Simulation summary

When Cd1 Sr1 in Pm-3m (structure optimized with r2SCAN) is calculated with HSE06 + Boltzmann transport with a constant relaxation time (remark: the same calculation in r2SCAN missed its lab check on Hall coefficients for a constant mean free path), the ordinary Hall coefficient R_0 in the weak-field limit at 295 K (negative for electron-like carriers) is 0.571 ×10⁻¹⁰ m³/C.

We ran PBEsol + Boltzmann transport with a constant relaxation time on Ga1 Ni2 Y2 in Immm (crystal structure from r²SCAN, cell edges a, b, c in order of increasing length) (remark: the same calculation in r2SCAN missed its lab check on Hall coefficients for a constant mean free path; a component's sign depends on the scattering that is assumed; so anisotropic that a polycrystal's value can lie far from the mean) and found that its weak-field ordinary Hall coefficient at 295 K with the magnetic field along the a axis is 0.344 ×10⁻¹⁰ m³/C, its ordinary low-field Hall coefficient R_H for B ∥ b at 295 K (negative for electrons) is 4.07 ×10⁻¹⁰ m³/C, its weak-field ordinary Hall constant at 295 K for a c-axis field (positive if hole-like) is 3.33 ×10⁻¹⁰ m³/C and its direction-averaged ordinary low-field Hall coefficient R_H at 295 K (negative for electrons) is 2.58 ×10⁻¹⁰ m³/C.